the barium strontium tin oxide BaSr3Sn2O8 (Amm2) was studied in PBEsol (remark: doubtful: the cell and its end members may not have kept one structure), where its mixing enthalpy with respect to I4/mmm Ba2SnO4 and I4/mmm Sr2SnO4 equals 7.018 meV per atom.